Calculated properties

Formula, Symmetry, System, Method, Remark, Result
zinc-blende GaAs, F-43m, "Ga on As's site next to N on As's site, charge -2, atom: As with 4 Ga at 2.42 to 2.57 Å, 3.9 Å from the defect", HSE06 ΔSCF on r2SCAN geometries, such values missed their lab check; one k-point can split like atoms by about 0.3 eV, core-level As 3d binding-energy shift (relative to the perfect crystal) -0.63 eV
Al₂O₃ on arsenic-terminated (001) In₀.₅Ga₀.₅As, -, "As atom (bonded to 1 H at 1.50 Å, 1 Al at 2.45 Å, 1 Ga at 2.52 Å and 1 In at 2.65 Å; bonded to the added H; 1.4 Å into the In0.5Ga0.5As from the interface) at a regular As-As bond with added 2 H (charge 0; 1.2 Å into the In0.5Ga0.5As from the interface) in a stack", PBEsol ΔSCF on HSE06 geometries, atoms' shifts narrowly missed their lab check; one small model of the interface; the alloy is an ordered stand-in; atoms move off their sites, core-level As 3d binding-energy shift (relative to the same atom without the defect) 0.24 eV; initial-state part of the As 3d shift (relative to the same atom without the defect) -0.06 eV; final-state (screening) part of the As 3d shift (relative to the same atom without the defect) 0.30 eV
cubic BAs, F-43m, "Sc on B's site, charge 0, atom: As with 4 B at 2.07 to 2.11 Å and 1 Sc at 3.10 Å, 3.1 Å from the defect", r2SCAN ΔSCF, such values missed their lab check; one k-point can split like atoms by about 0.3 eV, core-level As 3d binding-energy shift (relative to the perfect crystal) 0.27 eV; initial-state part of the As 3d shift (relative to the perfect crystal) 0.34 eV; final-state (screening) part of the As 3d shift (relative to the perfect crystal) -0.07 eV
α-GaN, -, "complex of As replacing N and B replacing Ga, charge +2, atom: As with 1 N at 2.10 Å, 1 B at 2.16 Å and 3 Ga at 2.30 to 2.49 Å, part of the defect", HSE06 ΔSCF on r2SCAN geometries, such values missed their lab check, core-level As 3d binding-energy shift (relative to As on Ga's site at charge +2) -2.95 eV
CuAu-I ordered As₂GaIn, -, "In-on-As antisite, In and Ga in alternate (001) planes (the real alloy is mostly random), charge +2, atom: As with 2 Ga at 2.50 to 2.51 Å and 2 In at 2.62 to 2.69 Å, 4.1 Å from the defect", PBEsol ΔSCF on r2SCAN geometries, such values missed their lab check; the ground state's spin is unsure; one k-point can split like atoms by about 0.3 eV, core-level As 3d binding-energy shift (relative to the perfect crystal) 0.47 eV
zinc-blende AlAs, #216, "complex of O replacing As and a H interstitial, charge +2, atom: As with 4 Al at 2.40 to 2.53 Å, 2.9 Å from the defect", HSE06 ΔSCF on r2SCAN geometries, such values missed their lab check; one k-point can split like atoms by about 0.3 eV, core-level As 3d binding-energy shift (relative to the perfect crystal) 0.86 eV